First-principles data

Formula  Symmetry  System  measured  Method  Remark  Result
VNi₇  Fm-3m  -  -  PBEsol  -  lattice parameter a 6.966 Å; theoretical density 9.076 g/cm^3; mean nearest-neighbour distance 2.463 Å; shortest Ni–neighbor distance in the first coordination shell 2.463 Å; distance from Ni to its farthest first-shell neighbor 2.463 Å
MnCu4S5  I-4  -  -  r²SCAN  -  lattice parameter a 8.215 Å; lattice parameter c 5.267 Å; theoretical density 4.386 g/cm^3; mean nearest-neighbour distance 2.250 Å
MgRh4ZnGa2  P4/mmm  P4/mmm order with 33% unlike pairs  -  r²SCAN  -  lattice parameter a 4.251 Å; lattice parameter c 6.058 Å; theoretical density 9.718 g/cm^3; mean nearest-neighbour distance 2.592 Å
LaAg₂Sn₂  I4/mmm  -  -  r²SCAN  -  lattice parameter a 4.565 Å; lattice parameter c 11.86 Å; theoretical density 7.959 g/cm^3; mean nearest-neighbour distance 2.920 Å
NaCdI₃  R-3  -2% biaxial strain parallel to (0001)  -  HSE06  -  lattice parameter a 7.559 Å; lattice parameter c 22.08 Å; theoretical density 4.705 g/cm^3; mean nearest-neighbour distance 3.011 Å; shortest Cd–neighbor distance in the first coordination shell 2.974 Å; distance from Cd to its farthest first-shell neighbor 3.022 Å
K2NiF4-type calcium orthogermanate  -  uniaxial strain ∥ [110]: +1.5%  unstrained Ca2GeO4 (K2NiF4 type, I4/mmm): a = 3.7, c = 11.88 Å (298 K, X-ray powder diffraction), density = 4.42 g/cm³ (298 K, X-ray density, X-ray powder diffraction)  HSE06  -  lattice parameter a 3.759 Å; lattice parameter c 11.67 Å; theoretical density 4.368 g/cm^3; mean nearest-neighbour distance 1.988 Å; shortest Ca–neighbor distance in the first coordination shell 2.262 Å; distance from Ca to its farthest first-shell neighbor 2.686 Å
Ni₅Sn  C2/m  spin polarization neglected  -  r²SCAN  -  lattice parameter a 7.945 Å; lattice parameter b 3.652 Å; lattice parameter c 5.139 Å; theoretical density 9.613 g/cm^3; mean nearest-neighbour distance 2.460 Å
TiNb₃S₈  P-3m1  -  -  r²SCAN+D3(BJ)  -  lattice parameter a 6.744 Å; lattice parameter c 5.847 Å; theoretical density 4.204 g/cm^3; mean nearest-neighbour distance 2.445 Å; shortest Ti–neighbor distance in the first coordination shell 2.429 Å; distance from Ti to its farthest first-shell neighbor 2.429 Å
PbSiP2  P3m1  -4.5% biaxial strain in the (0001) plane  -  rev-vdW-DF2  -  lattice parameter a 3.581 Å; lattice parameter c 8.662 Å; theoretical density 5.132 g/cm^3; mean nearest-neighbour distance 2.346 Å; shortest Pb–neighbor distance in the first coordination shell 2.640 Å; distance from Pb to its farthest first-shell neighbor 2.640 Å
Gd₂Pt₄Hg₂As₃  I4₁/amd  -  -  PBE+U  -  lattice parameter a 4.231 Å; lattice parameter c 51.80 Å
TaNb₃As₂P₂  C2  +4.5% biaxial strain parallel to (001)  -  r²SCAN  -  lattice parameter a 5.014 Å; lattice parameter b 12.13 Å; lattice parameter c 4.710 Å; theoretical density 7.787 g/cm^3; mean nearest-neighbour distance 2.568 Å; shortest P–neighbor distance in the first coordination shell 2.545 Å
C₃H₁₂AlN  R3m  -  -  rVV10  doubtful  lattice parameter a 9.101 Å